DFT results

compound  space group  system  theory  result
ordered NiGe0.5Si0.5  Pmc21  biaxial ε∥ = -1.5%, (001) plane  LDA  N(E) within ~0.2 eV of EF 0.261 states/eV per atom; E_strained − E_unstrained 3.731 meV atom⁻¹; average in-plane stress (σxx + σyy)/2 (tensile > 0) -2.938 GPa
ordered Ge0.25Si0.75  P3m1  uniaxially strained by +0.8% along [0001]  Tersoff (force field)  E_strained − E_unstrained 0.676 meV atom⁻¹; uniaxial stress σ (positive in tension) 1.312 GPa
Li4AsH  I41/a  -  PBE+D3  electron band mass 0.30 m₀
cubic rubidium hexafluorosilicate  -  uniaxially strained by +1% along [001]  GGA-PBE  calculated bandgap energy 6.92 eV
dimolybdenum nitride  R-3m  uniaxial ε_[0001] = +1.5%, ε⊥ = 0  GGA-PBEsol  N(E) within ~0.2 eV of EF 0.565 states/eV per atom; ⟨vF⟩ 4.055 10⁵ m/s; E_strained − E_unstrained 3.824 meV atom⁻¹; uniaxial stress σ (positive in tension) 7.653 GPa
Ta2Nb3N5  P-6m2  -2.25% biaxial strain in the (0001) plane, other dimensions held  PET-OMat-S (machine-learned potential)  E_strained − E_unstrained 29.89 meV atom⁻¹; average in-plane stress (σxx + σyy)/2 (tensile > 0) -20.20 GPa
Mg4H2O5  P-3m1  uniaxial ε_[1-100] = +1.5%, ε⊥ = 0  HSE06@PBE  calculated bandgap energy 6.01 eV
CoNi7Ge4Si4  Pm  -  LDA  calculated bandgap energy 0.00 eV